Er2O2Se (P-3m1) was studied in DFT-HSE06 (remark: 4f levels left out), where its theoretical bandgap equals 3.10 eV.
zincblende CdS (F-43m) (spin-unpolarized) was studied in DFT-r2SCAN, where its theoretical bandgap equals 1.54 eV. As measured, CdS (sphalerite, F-43m) has a band gap of 2.42 eV (298 K).
Pb2MgWO6 (lead magnesium tungsten oxide) (Fm-3m) was studied in DFT-HSE06, where its theoretical bandgap equals 3.52 eV.
Within DFT-r2SCAN, B2 MnZn (Pm-3m) is found to have a theoretical bandgap of 0.00 eV.